With HISS, we obtain for nitrogen substituting for oxygen in amorphous indium gallium zinc oxide (In:Ga:Zn = 4:2:3) (O site with Ga–O = 1.83 Å, Zn–O = 2.03 Å and In–O = 2.18 Å before defect formation) (remark: a learned potential made the glass; not checked against measurements, and a related check on crystals missed; a single hole may be bound too weakly; one site in one model) an effective correlation energy U of 0.78 eV. With CCSD(T)//PBE0-D3(BJ), we obtain for the gas-phase reaction [ZnH(vinyl)]2 → 2 ZnH(vinyl) (remark: not checked against measurements) a dissociation enthalpy ΔH at 298 K of 46.3 kJ mol⁻¹. With rev-vdW-DF2, we obtain for adsorbed CHCHC on the silicon-terminated (210) surface of HfSi (indexed with b < c < a) a shortest adsorbate-to-substrate C–Si bond distance of 1.92 Å, a shortest adsorbate-to-substrate C–Hf bond distance of 2.15 Å, a d_max(C-C) within the adsorbate of 1.45 Å and a d_max(C-H) within the adsorbate of 1.11 Å. Calculations on an O atom (bonded to 2 In, 1 Ga and 1 Zn at 2.03 to 2.17 Å) in amorphous InGaZnO4 (cooled at 270 K/ps) (defect-free, quenched sample 1) with r2SCAN meta-GGA (remark: such values missed their lab check; a learned potential made the glass) yield a ¹⁷O C_Q of -0.90 MHz and an electric field gradient asymmetry parameter of 0.59. With r2SCAN with semicore states, we obtain for a Ga atom (bonded to 4 O at 1.84 to 1.87 Å) in amorphous indium gallium oxide with an atomic In:Ga ratio of 1:5 (sample 2, generated by quenching, no defect introduced) (remark: such values missed their lab check; a learned potential made the glass) a C_Q (e²qQ/h) of ⁷¹Ga of -6.3 MHz. With harmonic transition-state theory on r2SCAN+rVV10//rev-vdW-DF2, we obtain for cleavage of hydrogen from surface-bound SiH2CH3, with SiHCH3 and H both staying adsorbed, on NiSi2(111) terminated by silicon (remark: the same calculation in rev-vdW-DF2 missed its lab check on barriers) a log10 k_fwd (s⁻¹) at 200 °C of 3.5, a log10 k_fwd (s⁻¹) at 300 °C of 5.0, a log10 k_fwd (s⁻¹) at 400 °C of 6.1 and a log10 of the site-normalized backward rate constant in s⁻¹ at unit coverages, 300 °C of 5.0. With r2SCAN+rVV10//rev-vdW-DF2, we obtain for the RuO4 adsorbate on Ru(10-15) (remark: the same calculation in rev-vdW-DF2 missed its lab check) a binding energy to the surface (negative if bound) of -7.36 eV and a formation energy E_f with respect to solid ruthenium and gaseous H2O and H2 of -0.17 eV. Calculations on the gas-phase dissociation GaF3(PMe3)⁺ (in loosely held pieces) → GaF2(PMe3) + F⁺ with ωB97M-V//ωB97X-D3(BJ) (remark: not checked against measurements) yield a dissociation energy D_0 of 13.87 eV. Calculations on the formation of Rh* and Cl* from RhCl* on the Rh(211) surface with O preadsorbed at an areal density of 7.5 nm⁻² (cell cross-section 1.07 nm^2) with harmonic transition-state theory on rev-vdW-DF2 (remark: this method missed its lab check on clean surfaces' barriers; the layer rearranges into a higher form than its reference, and a lower one may exist; the barrier may be far too high, as the path may not begin at the reactant's lowest pose; the surface itself rearranges) yield a log10 k_fwd (s⁻¹) at 200 °C of 4.7, a log10 k_fwd (s⁻¹) at 300 °C of 6.1 and a log10 k_fwd (s⁻¹) at 400 °C of 7.1. With r2SCAN-D4//ωB97X-D3(BJ), we obtain for the gas-phase dissociative ionization e⁻ + InCl2(OEt) → InCl(OEt)⁺ + Cl + 2 e⁻ (remark: not checked against measurements) a thermochemical onset at 0 K of 11.24 eV. Calculations on B on Si's site next to C on Si's site in alpha-quartz SiO2 (space group P3221) (charge 0, C1 symmetry) with RPBE at r2SCAN's lattice yield a smallest bond length r(C–O) at the defect centre of 1.209 Å and an average distance between the defect B atom and 3 neighboring O atoms of 1.379 Å. With GGA-PBEsol, we obtain for Pca2₁ Hf0.5Zr0.5O2 with an uncompensated oxygen-vacancy concentration of 3.12% of the O sublattice ((111)-oriented film at -2% biaxial strain, single Hf16Zr16O62 special quasirandom structure) (remark: not checked against measurements) an a-axis lattice constant of 5.192 Å, a unit-cell parameter b of 5.003 Å and a c-axis lattice parameter of 5.001 Å. Calculations on interstitial H in amorphous In-Zn oxide (In:Zn = 5:1) (Fermi level at the conduction band minimum, against ½H2) with r2SCAN meta-GGA (remark: a learned potential made the glass; the activation energy is too high, to judge by measurements) yield a standard deviation over samples of the lowest formation energy plus long-range migration barrier, charge +1 of 0.10 eV. Calculations on an isolated pair of neutral Sc and Ba atoms (lowest electronic state found, relative to the separate atoms) with scalar-relativistic MP2 (remark: not checked against measurements) yield an interaction energy ΔE_int at 0.4 Å of 3591.1 eV, an interaction energy ΔE_int at 0.45 Å of 2623.9 eV, an interaction energy ΔE_int at 0.5 Å of 1936.0 eV, an interaction energy ΔE_int at 0.6 Å of 1073.5 eV, an interaction energy ΔE_int at 0.7 Å of 640.1 eV and an interaction energy ΔE_int at 0.8 Å of 409.2 eV. Calculations on the reaction RuOCl3(g) + e⁻ → RuOCl2(g) + Cl⁻(g) with B2GP-PLYP-D3(BJ)//ωB97X-D3(BJ) (remark: not checked against measurements; a ground state's spin is unsure) yield a thermochemical onset at 0 K of -1.21 eV. With rev-vdW-DF2, we obtain for the reaction TiNBr3* → TiNBr2* + Br* on N/Ti-terminated TiN(100) a TS Ti···Br distance (bond cleavage) of 3.92 Å, a magnitude of the imaginary frequency at the transition state in the rigid-slab approximation of 21 1/cm, a net Bader charge of the adsorbate at the transition state of -1.29 e and a ΔE_ZPE‡ for the forward reaction of -0.01 eV. Calculations on perovskite SrTiO3 with 3 Ba for Sr in 4 formula units (lowest arrangement found, (001) film at +3% biaxial strain, space group Pmm2, pseudocubic axes a ≤ b) with DFT-LDA (remark: not checked against measurements; for one orientation of the dopants; omits the quantum motion that keeps real SrTiO3 non-polar; includes local shifts around the defects) yield a site-averaged Ti polar displacement δa of 0.154 Å, an average Ti polar off-centering along b of 0.154 Å and a mean Ti polar displacement ⟨uc⟩ of 0.000 Å. With transition-state theory on r2SCAN+rVV10, we obtain for the reaction Hf(NEtMe)4 → HfC12H32N4(H)* (in which the surface's O-H bond parts, with what it took from the surface in brackets; Hf(NEtMe)4 = tetrakis(ethylmethylamido)hafnium) at a full inhibitor layer of butylphosphonic acid (bound by BuPO3H2 + OH* → PC4H10O3* + H2O; 3.3 per nm²), less one molecule per cell, on amorphous HfO2 with 6.7 OH per nm² (1.19 nm² cell, gas at 10 Pa) (remark: not checked against measurements; from a constrained structure, not a true saddle; one patch of a glass that a learned potential made; with estimated vibrations) a log10 of the forward prefactor in s⁻¹ at 250 °C, with the adsorbed state as the initial state of 9.4, a log10 of the forward rate constant from the adsorbed state (s⁻¹) at 250 °C of 9.7, a log10 of the rate constant of the reverse reaction in s⁻¹ at 250 °C of 7.7 and a log10 of the site-normalised forward rate (s⁻¹) at 250 °C, reverse step neglected of 4.1. With r2SCAN+rVV10, we obtain for one Xe atom in SiO2 glass with six Si atoms per OH group (represented by Si36O75H6) (at the bottleneck found in one amorphous cell, encircled by 10 Si and 10 O atoms, centered 1.85 Å from the closest unperturbed network atom, Xe and H making the closest contact at 2.86 Å) (remark: not checked against measurements; the glass is a bond-switching model) an ETS − E_gas for permeation (TS: highest point of the easiest path through the glass, gas: free-gas reference state) of 2.53 eV, a diffusion energy barrier ΔE_diff (top of the easiest pathway through the glass, with the lowest-energy site as zero) of 2.65 eV and a ZPVE contribution to the permeation energy barrier of 0.01 eV. With transition-state theory on r2SCAN+rVV10, we obtain for a lone CO molecule on substrate-free graphene with a C6 ring vacancy whose 6 perimeter carbon sites are occupied by oxygen (remark: not checked against measurements; rough, by a factor of ten or more; no tunnelling) a log10(k/s⁻¹) for crossing the permeation barrier, per pore, from the gas at 1 bar and 25 °C of 4.2, a common logarithm of the kinetic prefactor in s⁻¹ for transmission through one opening from gas at 1 bar and 25 °C of 4.5, a log10(k/s⁻¹) for crossing the permeation barrier, per pore, from the gas at 1 bar and 400 °C of 4.9 and a common logarithm of the kinetic prefactor in s⁻¹ for transmission through one opening from gas at 1 bar and 400 °C of 5.1. Calculations on the reaction MoH2Cp2* + O* → MoH2(Cp)* + cyclo[CH(O)CHCHCHCH]* on Mo(321) with optB88-vdW//rev-vdW-DF2 (remark: the same calculation in rev-vdW-DF2 missed its lab check; only an estimate, as no saddle converged) yield an Ea relative to separately adsorbed reactants of 2.42 eV. With scalar-relativistic r2SCAN, we obtain for the Cd + W system (two neutral atoms in free space) (lowest-energy state found, ratio of the interatomic potential to the unscreened nuclear repulsion) (remark: not checked against measurements) a screening function Φ(R = 0.9 Å) of 0.00745 and a screening function Φ(R = 1 Å) of 0.00514. Calculations on the gas-phase dissociative electron attachment e⁻ + PMe2(NEt2) → PMe(NEt2)⁻ + CH3 with B2GP-PLYP-D3(BJ)//ωB97X-D3(BJ) (remark: not checked against measurements) yield a thermochemical onset at 0 K of 2.38 eV. Calculations on an unsupported 6-cation-layer ZrO2 (110) slab cleaved from the tetragonal P42/nmc phase (indexed with a = 3.6 Å, b = 3.6 Å, c = 5.2 Å, coverage of 1 HF per 26 Å² on each surface) with one-shot HSE06 on r2SCAN+rVV10 orbitals and geometries (remark: this method missed its lab check; it may have no barrier to the lower form; sensitive to the arrangement of H; only metastable; the k-mesh can miss a band edge) yield an average bulk-referenced IP of the two surfaces of 8.77 eV.